Task: estimate the PBEsol result for VCrPt4 (space group Pmmm) (+1.5% uniaxial strain along [010]).
Answer: net magnetization 0.12 μB per atom

Q: What does CAM-B3LYP give for ordered Sn₀.₂₅Si₀.₇₅ (space group Cm, monoclinic)?
A: The calculated band gap Eg is 3.51 eV.

Q: What does GFN1-xTB (tight binding) give for MoNbS₂Se₂ (space group P-6m2, hexagonal) (remark: doubtful: it relaxed to a cell whose proportions differ from the given one's by over 8%)?
A: The V/N is 17.6 Å³ per atom.

Task: estimate the mBEEF result for Si₂Se₃ (space group R-3m, rhombohedral) (in the unit cell of Ge₂Se₃).
Answer: N(E) within ~0.2 eV of EF 0.220 states/eV per atom